{"formula": "cubic In4SbN3", "sg": "No. 215", "xc": "LDA", "electronic density of states near the Fermi level (within about 0.2 eV) [states/eV per atom]": 0.257, "G_H [GPa]": 26.19, "polycrystalline Young's modulus (Hill) [GPa]": 72.36, "stiffness matrix element C11 [GPa]": 126.8, "stiffness matrix element C12 [GPa]": 89.21, "stiffness matrix element C44 [GPa]": 32.71}